{"formula": "C16H22Br6F2Sb2Sn", "sg": "P-1, No. 2", "xc": "SevenNet-l3i5+D3(BJ) (machine-learned potential)", "remark": "without LO-TO splitting", "ω_max(Γ) [cm^-1]": 3130}